Calculated properties

Task: estimate the HSE06 ΔSCF on r²SCAN geometries result for an O atom (of a hydroxyl; neighbours Ga at 1.87 Å (which has 4 O), In at 2.21 Å (6 O); H at 0.964 Å; 0.96 Å from the defect) at interstitial H (charge +1; as a hydroxyl; nearest metals Ga at 2.4 Å, In at 2.7 Å, Ga at 3.3 Å, Zn at 3.5 Å and Ga at 3.7 Å) in a-InGaZnO4 at a low density of 4.75 g/cm³ (remark: a learned potential made the glass; without the cell's charged background, about 0.2 eV higher per unit of positive charge).
Answer: ΔBE(O 1s) relative to the O mean in the defect-free film 2.34 eV